Calculated properties

HSE06 gives SnTiCl$_6$ in #225 a calculated lowest direct bandgap of 2.527 eV and a median of the energy distribution of optical transitions of 4.585 eV.
rev-vdW-DF2 predicts that C$_{11}$H$_{24}$Cl$_6$Ga$_2$Te$_2$ in #2 (under 1 GPa pressure) has an average electron effective mass of 2.55 m_0.
PET-MAD-S 1.6 (machine-learned potential) predicts that Ga$_3$B$_5$N$_6$Sb$_2$ in #6 (under 7.5 GPa pressure) (remark: doubtful: it relaxed to a cell whose proportions differ from the given one's by over 8%) has a volume of 12 A^3/atom.
HSE06+D3 gives C13H10N4Te5 in C2 (-0.75% biaxial strain in the (010) plane) a unit-cell edge length a of 19.32 Å, a unit-cell edge length b of 6.821 Å, a c of 7.859 Å, a theoretical density of 2.959 g/cm^3, a mean nearest-neighbour distance of 1.294 Å and a shortest C–neighbor distance in the first coordination shell of 1.081 Å.
r2SCAN predicts that Pt$_7$Pd in #225 (under 3 GPa pressure) has a D(E) averaged from about 0.2 eV below to about 0.2 eV above E$_F$ of 1.794 states/eV per atom.
PBEsol predicts that K$_2$PbGe$_2$Te$_4$ in #12 (remark: doubtful) has a hole effective mass (harmonic mean over directions) of 0.249 m_0.
PBEsol predicts that Cs$_2$NaLaBr$_2$Cl$_4$ in #123 (ordered P4/mmm structure with 33% unlike-atom pairs) has a theoretical density of 3.370 g/cm^3 and a mean nearest-neighbour distance of 2.916 Å.
r2SCAN gives Y$_4$C$_3$ in #220 (under 4.5 GPa pressure) a calculated VBM–CBM gap of 0.6 eV.